DFT results

Compound; Symmetry; Functional; Electron effective mass [m0]
C24H16Cl4I2N4O4Ru2; P-1; r2SCAN+rVV10; 5.90
Ti2MgO4; P1; r2SCAN+U; 3.90
iridarsenite (IrAs2); -; r²SCAN; 1.30
HgTi2I6; C2/m; r2SCAN+U+rVV10; 4.70
AgBSe2; P-1; r2SCAN+rVV10; 0.36
ZnSnAsP; Cc; r²SCAN; 0.07
AgAcF4; P4/mmm; r²SCAN; 0.52
Ti2Ca3O7; Cmcm; r²SCAN; 0.79
TbSm2Cs3Se6; C2/m; r2SCAN+rVV10; 0.48
FrLiS; P4/nmm; r2SCAN+rVV10; 0.41
NpPa2PbO8; I-4m2; r²SCAN; 4.60
PaAcBa2As4; P2/m; r2SCAN+rVV10; 0.44
NpCdK2S4; P2/m; r2SCAN+rVV10; 7.20
TiCuCsSe3; P21/m; r2SCAN+rVV10; 1.20
Ti2ON2; P1; r²SCAN; 0.97
C18H12; C2/c; r2SCAN+rVV10; 1.60